First-principles data

With BEEF-vdW, we obtain for Sr₄Zr₃PbO₁₂ [Im3̄m, #229] an enthalpy of formation of -2.9 eV atom⁻¹.

Calculations on gamma-P₃N₅ (ε_[100] = -1%, uniaxial) with r²SCAN yield a calculated lowest direct bandgap of 3.974 eV.

Calculations on Hg₂SiTe₄ [I4̄2m, #121] with PBEsol yield a Debye temperature from elastic constants of 141.7 K.

Calculations on BiSbGeO₅ [Cm, #8] (ε_[001] = +2.4%, uniaxial) with HSE06 yield a calculated lowest direct bandgap of 3.516 eV, an E_strained − E_unstrained of 2.877 meV/atom and a σ (uniaxial, tension positive) of 2.557 GPa.

With r2SCANh, we obtain for LiGaGeSeS₃ [P1, #1] a calculated lowest direct bandgap of 3.721 eV.

Calculations on Rb₄OBrI [I4mm, #107] (with the lattice vectors of K₄OBrI) with r²SCAN yield an average nearest-neighbor distance of 2.848 Å and a Rb-site bond distance averaged over the first neighbor shell of 2.620 Å.

Calculations on LaRu2Si2N [I4/mmm] (-1.5% uniaxial strain along [110]) with r²SCAN yield a length of lattice vector a of 4.076 Å, a c-axis length of 11.51 Å, a crystallographic density D_x of 7.144 g cm⁻³, an average nearest-neighbor distance of 2.124 Å, a minimum first-shell coordination distance d_min of Si of 1.738 Å and a largest Si–ligand distance in the first coordination shell of 1.738 Å.

With PET-OMAD-S (machine-learned potential), we obtain for Ta₂WN₃ [R32, #155] a shear modulus (VRH average) of 192.2 GPa, a VRH-averaged elastic modulus E of 484.5 GPa, a highest zone-center phonon frequency of the computed cell of 543.0 cm-1, a mixing energy relative to WN and TaN in the P6̄m2 structure of -46.95 meV/atom, a Poisson's ratio from the Hill-averaged bulk and shear moduli of 0.260 and a longitudinal sound speed in the polycrystalline material of 6.175 km/s.

With r²SCAN, we obtain for Mg₂ZnSeTe₂ [I4̄m2, #119] an enthalpy of formation of -1.0 eV atom⁻¹.

With r²SCAN, we obtain for CuGaSeTe [I2₁2₁2₁, #24] (+2.4% biaxial strain parallel to (100), zero out-of-plane strain) (remark: without LO-TO splitting) a highest optical phonon frequency at Γ of 208 cm-1.

Calculations on CuHSe [P1̄, #2] with r2SCAN+D3(BJ)+SOC (remark: doubtful: it includes the strain energy of another functional's geometry) yield an enthalpy of formation of 0.0 eV atom⁻¹.

Calculations on Cd₂HgZnS₄ [R3m, #160] (ε_[11̄00] = +1%, uniaxial) with PBEsol yield an average volume per atom of 23 Å3/atom.

Calculations on FeGa₂Te₄ [P4̄2m, #111] (ε_[001] = -1.2%, uniaxial) with PBEsol (remark: not the ground state) yield a calculated energy gap of 0.0 eV.

With PBEsol+SOC, we obtain for YZrAu₂Ge₂ [P3m1, #156] a calculated energy gap of 0.0 eV.

Calculations on L10 MnPd with HSE06 yield an electronic DOS in a window of about ±0.4 eV centered on the Fermi energy of 0.240 states/eV per atom and a max. atomic spin moment m_s of 4.517 Bohr magnetons. In the lab, MnPd (CuAuI type, P4/mmm) shows an ordered moment of 4.4 μB (for Mn, 298 K, neutron diffraction).

Calculations on LaAlSeS [Pm, #6] with HISS (remark: without LO-TO splitting) yield a highest optical phonon frequency at Γ of 342 cm-1.

With PBEsol, we obtain for K₅AgO₂Te [P4/mmm, #123] a Debye temperature from elastic constants of 211.5 K.

Calculations on SiGe [P63/mmc] with WC yield an electronic DOS in a window of about ±0.2 eV centered on the Fermi energy of 0.344 states/eV per atom and a Fermi-surface average of v_F of 11.68 10⁵ m/s.

Calculations on Na₃VS₃Se [R3m, #160] (with the lattice vectors of Ag₃VS₃Se) with HSE06 (remark: without LO-TO splitting) yield a highest optical phonon frequency at Γ of 505 cm-1.

Calculations on TiRhCu₂ [P4/nmm, #129] with r²SCAN yield a crystallographic density D_x of 8.668 g cm⁻³, an average nearest-neighbor distance of 2.516 Å, a length of lattice vector a of 3.121 Å, a c-axis length of 10.93 Å and a ⟨d⟩ from the Rh site to its 10 NNs of 2.643 Å.

With PBEsol, we obtain for HfZrAg [I4mm, #107] a bulk modulus B_0 of 119 GPa.

Calculations on Zr3Cu2NiGa3 [P-62m] with PBEsol yield an average volume per atom of 16 Å3/atom.

With AM05, we obtain for Ti₃Cu₄ [I4/mmm, #139] a calculated energy gap of 0.0 eV.

Calculations on chalcopyrite AgGaS2 [I-42d] (+2.4% uniaxial strain along [110]) with AM05 yield an E_strained − E_unstrained of 2.556 meV/atom and a σ (uniaxial, tension positive) of 1.640 GPa.

Calculations on K₂H₂S [I4/mmm, #139] with PBEsol yield an enthalpy of formation of -0.7 eV atom⁻¹.

With r2SCAN+D3(BJ)-ATM, we obtain for Mg5SSeTe3 [R3m] an average volume per atom of 29 Å3/atom.

Calculations on BaTiAs2O8 [P-3] with DD-r2SCANH+SOC yield a calculated lowest direct bandgap of 6.263 eV.

Calculations on TiCuAl₆ [Cmmm, #65] with PET-OMAD-S (machine-learned potential) yield a frequency of the lowest Γ-point optical mode (negative values denote imaginary frequencies) of 39.31 cm-1.

Calculations on As₂S₅ [Fdd2, #43] with r²SCAN yield a hole conductivity effective mass (directional harmonic mean) of 1.332 m₀, a shear modulus (VRH average) of 5.03 GPa, a VRH-averaged elastic modulus E of 12.13 GPa, a Poisson's ratio from the Hill-averaged bulk and shear moduli of 0.206 and a longitudinal sound speed in the polycrystalline material of 2.364 km/s. Experimentally, As2S5 (amorphous) has a longitudinal speed of sound of 2.22 km/s.

Calculations on Sc₂HfRu₂ [P3̄m1, #164] with PBEsol+DMFT yield a largest local d moment surviving at long times in the paramagnet of 0.029 Bohr magnetons, a max. d-shell μ_inst of 1.435 Bohr magnetons and a quasiparticle mass enhancement of 1.031.

With MACE-MPA-0 (machine-learned potential), we obtain for Mg2In2I3BrCl2 [Fmmm] a Debye temperature from elastic constants of 180.3 K.

Calculations on InAl₃P₃Sb [R3m, #160] with HSE06 yield an enthalpy of formation of -0.5 eV atom⁻¹.